Computed values

* Ima2 Sr2In2O5(100) on Pnma Mg2SiO4(101): r2SCAN+rVV10 with HSE06 band edges valence offset (film less substrate) 1.74 eV, conduction offset (film less substrate) -2.74 eV